We ran PET-OMAD-S (machine-learned potential) on Ag2Al2Sr (I4/mmm) and found that its lowest ω_opt(Γ) (< 0 if imaginary) is 64.07 cm⁻¹. When ordered Sc0.75Al0.25N (P-43m) is calculated with DFT (PBEsol), the lowest ω_opt(Γ) (< 0 if imaginary) is 221.4 cm⁻¹, the average electronic part of the relative permittivity is 6.392, the long-wavelength refractive index n∞ averaged over polarisation directions is 2.528 and the birefringence (ne − no) is 0.000. We ran optB88-vdW on WC-type tantalum arsenide (-3% biaxial strain in the (0001) plane) and found that its lowest ω_opt(Γ) (< 0 if imaginary) is 234.1 cm⁻¹. We ran DFT (PBEsol) on anatase-type ZrO2 (I41/amd) and found that its lowest ω_opt(Γ) (< 0 if imaginary) is 125.8 cm⁻¹, its average electronic part of the relative permittivity is 4.476, its long-wavelength refractive index n∞ averaged over polarisation directions is 2.116 and its birefringence (ne − no) is -0.048. In the lab, ZrO2 (baddeleyite, P21/c) shows a size of the birefringence of 0.07 (greatest minus least index). In the lab, ZrO2 (phase not stated) shows an electronic permittivity of 4.8 (from refractive index squared) and a refractive index of 2.2 (mean index).